Computed values

SnPuRb2Te4 (P2/m, No. 10) by r2SCAN+rVV10 -> Pu 6d partial density of states at the Fermi level per eV per Pu atom 0.28, Pu 5f partial density of states at the Fermi level per eV per Pu atom 1.72, Sn 5s partial density of states at the Fermi level per eV per Sn atom 0.69, Sn 5p partial density of states at the Fermi level per eV per Sn atom 0.025, Te 5s partial density of states at the Fermi level per eV per Te atom 0.004, Te 5p partial density of states at the Fermi level per eV per Te atom 0.47
Sc2Pt3Cu4 (C2/m) by r²SCAN -> Sc 3d partial density of states at the Fermi level per eV per Sc atom 0.59, Pt 5d partial density of states at the Fermi level per eV per Pt atom 0.23, Cu 3d partial density of states at the Fermi level per eV per Cu atom 0.10
La5Sb4As (I4/mmm, No. 139) by r2SCAN+rVV10 -> La 5d partial density of states at the Fermi level per eV per La atom 0.056, La 4f partial density of states at the Fermi level per eV per La atom 0.017, Sb 5s partial density of states at the Fermi level per eV per Sb atom 0.00, Sb 5p partial density of states at the Fermi level per eV per Sb atom 0.072, As 4s partial density of states at the Fermi level per eV per As atom 0.00, As 4p partial density of states at the Fermi level per eV per As atom 0.030
Tl8Po3 (C2/m, No. 12) by r2SCAN+rVV10 -> Tl 6s partial density of states at the Fermi level per eV per Tl atom 0.034, Tl 6p partial density of states at the Fermi level per eV per Tl atom 0.22, Po 6p partial density of states at the Fermi level per eV per Po atom 0.18
AlPt7Sr2P3 (I-4m2, No. 119) by r²SCAN -> Sr 4d partial density of states at the Fermi level per eV per Sr atom 0.16, Pt 5d partial density of states at the Fermi level per eV per Pt atom 0.33, Al 3p partial density of states at the Fermi level per eV per Al atom 0.10, P 3p partial density of states at the Fermi level per eV per P atom 0.33
AlTi (Cmcm, No. 63) by r²SCAN -> Ti 3d partial density of states at the Fermi level per eV per Ti atom 1.17, Al 3p partial density of states at the Fermi level per eV per Al atom 0.17
Pd3Ni2Ti (Cmmm, No. 65) by r²SCAN -> Ti 3d partial density of states at the Fermi level per eV per Ti atom 0.61, Ni 3d partial density of states at the Fermi level per eV per Ni atom 1.21, Pd 4d partial density of states at the Fermi level per eV per Pd atom 0.36
ZrNiAg (P4/nmm) by r²SCAN -> Zr 4d partial density of states at the Fermi level per eV per Zr atom 0.49, Ni 3d partial density of states at the Fermi level per eV per Ni atom 0.23, Ag 4d partial density of states at the Fermi level per eV per Ag atom 0.023
In11Te16 (P-4m2, No. 115) by r2SCAN+rVV10 -> In 5s partial density of states at the Fermi level per eV per In atom 0.13, In 5p partial density of states at the Fermi level per eV per In atom 0.059, Te 5s partial density of states at the Fermi level per eV per Te atom 0.013, Te 5p partial density of states at the Fermi level per eV per Te atom 0.11
Cu2AgSiSe4 (I-42m, No. 121) by r²SCAN -> Ag 4d partial density of states at the Fermi level per eV per Ag atom 0.45, Cu 3d partial density of states at the Fermi level per eV per Cu atom 1.04, Si 3p partial density of states at the Fermi level per eV per Si atom 0.056, Se 4p partial density of states at the Fermi level per eV per Se atom 1.02
Al4RhLa (Cmcm, No. 63) by r²SCAN -> La 5d partial density of states at the Fermi level per eV per La atom 0.46, La 4f partial density of states at the Fermi level per eV per La atom 0.084, Rh 4d partial density of states at the Fermi level per eV per Rh atom 0.25, Al 3p partial density of states at the Fermi level per eV per Al atom 0.22
Bi4Ag2YLa (P4mm, No. 99) by r2SCAN+rVV10 -> La 5d partial density of states at the Fermi level per eV per La atom 0.30, La 4f partial density of states at the Fermi level per eV per La atom 0.14, Y 4d partial density of states at the Fermi level per eV per Y atom 0.32, Ag 4d partial density of states at the Fermi level per eV per Ag atom 0.058, Bi 6s partial density of states at the Fermi level per eV per Bi atom 0.025, Bi 6p partial density of states at the Fermi level per eV per Bi atom 0.50